DFT (r2SCAN) gives Rb2YP2S7 [C2] a band gap E_g neglecting spin-orbit coupling (r2SCAN) of 2.55 eV.
DFT (r2SCAN) predicts that C15H13N3O3 [P-1] has a band gap E_g neglecting spin-orbit coupling (r2SCAN) of 1.71 eV.
DFT (r2SCAN) gives Tl3AsS4 [Pnma] a band gap E_g neglecting spin-orbit coupling (r2SCAN) of 1.72 eV. As measured, Tl3AsS4 (Pnma) has a band gap of 1.8 eV.
DFT (r2SCAN) gives C₈H₈ClN₃S [P1̄] a band gap E_g neglecting spin-orbit coupling (r2SCAN) of 2.63 eV.
DFT (r2SCAN) predicts that Ca₂ICl₃ [C2/m] has a band gap E_g neglecting spin-orbit coupling (r2SCAN) of 4.57 eV.
DFT (r2SCAN) predicts that RhTaO4 [I41md] has a band gap E_g neglecting spin-orbit coupling (r2SCAN) of 1.34 eV.
DFT (r2SCAN) predicts that CsRe3O6F10 [P-1] has a band gap E_g neglecting spin-orbit coupling (r2SCAN) of 3.73 eV.
DFT (r2SCAN) predicts that YBe₂B₄O₈(BO₃) [Pna2₁] has a band gap E_g neglecting spin-orbit coupling (r2SCAN) of 6.00 eV.
DFT (r2SCAN) gives Ga₂SnO₄ (gallium tin oxide) [Ama2] a band gap E_g neglecting spin-orbit coupling (r2SCAN) of 3.49 eV.
DFT (r2SCAN) gives RbGeH [P2₁/m] a band gap E_g neglecting spin-orbit coupling (r2SCAN) of 0.81 eV.
DFT (r2SCAN) predicts that RbLaPd₂H₆ (rubidium lanthanum palladium hydride) [C2/c] has a band gap E_g neglecting spin-orbit coupling (r2SCAN) of 1.11 eV.
DFT (r2SCAN) predicts that caesium sulfide [P6₃/mmc] has a band gap E_g neglecting spin-orbit coupling (r2SCAN) of 2.76 eV.